Simulation summary

Task: estimate the DFT (LDA) result for Al3NiHf2 (No. 166).
Answer: enthalpy of formation -0.55 eV per atom

Q: What does DFT (r2SCAN) give for ScGe (Cmcm)?
A: The mean atomic volume is 19.1 Å³/atom.

Q: What does EAM (force field) give for PdPtFe2 (No. 123) (biaxially strained by +2.4% in the (001) plane, cell otherwise fixed)?
A: The wavenumber of the lowest-lying optical phonon at the Brillouin zone centre (negative if imaginary) is 108.3 cm^-1.

Task: estimate the PBEsol+SOC result for KRhF6 (R-3) (at 20 GPa).
Answer: calculated bandgap 0.00 eV